DFT results

According to DFT-r2SCAN, MnAl7Nb8O31F in Pm has a modulus of elasticity in shear of 73 GPa and a tensile modulus of 194 GPa.